First-principles data

Crystal  Symmetry  System  Functional  Remark  Result
TiTaPd2Si2  Amm2  -  r²SCAN+rVV10  -  atomic volume 15.0 Å³ per atom
Ca₄P₂IBr  P2/m  -  PBEsol+SOC  -  directionally averaged hole effective mass (harmonic mean) 0.654 mₑ; Voigt–Reuss–Hill shear modulus 22.91 GPa; Young's modulus (Voigt–Reuss–Hill average) 57.02 GPa; ν (Hill average) 0.244; longitudinal wave velocity of the polycrystalline aggregate 4.568 km s⁻¹
SnAgF₆  P1̄  +3% biaxial strain in the (001) plane  PBEsol  -  average DOS within approximately ±0.2 eV of the Fermi level 0.588 states/eV per atom; strain-induced change in total energy 0.847 meV/atom; mean in-plane normal stress in the tension-positive convention 0.289 GPa
CsRbY2O4  P-6m2  -  AM05  -  atomic volume 17.5 Å³ per atom
Ga₃InSb₂As₂  R3m  -  optB86b-vdW  doubtful: it includes the strain energy of another functional's geometry  enthalpy of formation -0.16 eV/atom
InGaSTe  P-3m1  -  LDA  without LO-TO splitting  highest optical phonon frequency at Γ 273 cm^-1
GaAlNa₂S₄  I4̄2m  -  r²SCANh  -  theoretical VBM–CBM gap 4.26 eV
WZr₂Si₆  C222  -  r²SCAN+rVV10  doubtful: it includes the strain energy of another functional's geometry  enthalpy of formation -0.44 eV/atom